First-principles data

With WC, we obtain for a thin (100)-oriented layer of Co₃Ga (roughly 7 angstroms thick) a workfunction of 4.53 eV. With HSE06, we obtain for RhNiSi₄(112̄0) (space group R3̄m, no. 166) (7.8 Å thick layer) a workfunction of 5.06 eV. With HSE06, we obtain for CaMn₂Bi₂(010) (space group P2₁/m, no. 11) (4.0 Å thick layer) (remark: not the ground state; doubtful) a workfunction of 3.99 eV. With PBEsol, we obtain for a thin (101̄1)-oriented layer of Au₄InGa₂ (thickness: approx. 11 Å, indexing: ordered cell) a workfunction of 4.55 eV. With r2SCAN, we obtain for IrCo₅Al₆(010) (space group Cmmm, no. 65) (6.1 Å thick layer) a workfunction of 4.89 eV. With r2SCAN, we obtain for Fe₄CoAl(101) (space group P4/mmm, no. 123) (10.7 Å thick layer) a workfunction of 4.06 eV. With HSE06, we obtain for Zr₂TiZn₃(101) (space group P4/mmm, no. 123) (6.1 Å thick layer) a workfunction of 3.68 eV. With PBEsol, we obtain for Mg₃ZnIn₂(110) (space group P4/mmm, no. 123) (8.9 Å thick layer) a workfunction of 3.93 eV.